GFN1-xTB (tight binding) predicts that Ga3AlAs3Sb (Cm) (remark: without LO-TO splitting) has a highest phonon wavenumber at q = 0 (without LO–TO splitting) of 315 cm-1.
PBEsol predicts that ordered In0.6Al0.4As0.8Sb0.2 (Cm, #8) (remark: without LO-TO splitting) has a highest phonon wavenumber at q = 0 (without LO–TO splitting) of 344 cm-1.
PET-OMat-S (machine-learned potential) predicts that Ba2FeSnO6 (Pmmm) (remark: doubtful; without LO-TO splitting) has a highest phonon wavenumber at q = 0 (without LO–TO splitting) of 621 cm-1.
MACE-MPA-0 (machine-learned potential) predicts that PbAsO3 (Fm-3m, #225) (under 2 GPa) (remark: without LO-TO splitting) has a highest phonon wavenumber at q = 0 (without LO–TO splitting) of 506 cm-1.
SevenNet-0 (machine-learned potential) gives GeZnO2 (P3m1) (remark: without LO-TO splitting) a highest phonon wavenumber at q = 0 (without LO–TO splitting) of 484 cm-1.
PBEsol predicts that B3As2Sb (P3m1) (-2.4% uniaxial strain along [0001], other dimensions held) (remark: without LO-TO splitting) has a highest phonon wavenumber at q = 0 (without LO–TO splitting) of 726 cm-1.
PBE gives zinc silicon nitride (R3m, #160) (biaxially strained by -2% in the (0001) plane) (remark: without LO-TO splitting) a highest phonon wavenumber at q = 0 (without LO–TO splitting) of 1008 cm-1.
PBE predicts that Pb4CGe3 (Amm2) (remark: without LO-TO splitting) has a highest phonon wavenumber at q = 0 (without LO–TO splitting) of 384 cm-1.
MACE-MPA-0 (machine-learned potential) predicts that trinickel aluminide (Fm-3m, #225) (under 6 GPa) (remark: without LO-TO splitting) has a highest phonon wavenumber at q = 0 (without LO–TO splitting) of 323 cm-1.
PBE predicts that TiZr2O6 (Immm) (remark: without LO-TO splitting) has a highest phonon wavenumber at q = 0 (without LO–TO splitting) of 640 cm-1.
PET-OMat-S (machine-learned potential) gives Nb3W4Mo (Cmm2, #35) (remark: without LO-TO splitting) a highest phonon wavenumber at q = 0 (without LO–TO splitting) of 232 cm-1.
r2SCAN+D3(BJ) gives tantalum oxytribromide (C2/m, #12) (remark: without LO-TO splitting) a highest phonon wavenumber at q = 0 (without LO–TO splitting) of 826 cm-1.
PET-OMat-S (machine-learned potential) gives K2LiFeH6 (P4/mmm) (remark: without LO-TO splitting) a highest phonon wavenumber at q = 0 (without LO–TO splitting) of 1650 cm-1.
MACE-MPA-0 (machine-learned potential) gives Sr2SnPbO6 (I4/m, #87) (remark: without LO-TO splitting) a highest phonon wavenumber at q = 0 (without LO–TO splitting) of 671 cm-1.
PET-OMAD-S (machine-learned potential) gives a free-standing 2D crystal of germanium monosulfide (remark: without LO-TO splitting) a highest phonon wavenumber at q = 0 (without LO–TO splitting) of 350 cm-1.
LDA predicts that fluorite titanium dioxide (remark: without LO-TO splitting) has a highest phonon wavenumber at q = 0 (without LO–TO splitting) of 594 cm-1. Measurements on TiO2 (rutile, P42/mnm) find a highest zone-centre phonon of 826 cm⁻¹ (Raman-active B2g mode).